We ran DFT-r2SCAN on Ru1 Si1 V1 in Pnma and found that its calculated electronic band gap is 0.0 eV.
When GdBi31O16Se31S in P4mm is calculated with DFT-HSE06, the calculated electronic band gap is 1.2 eV.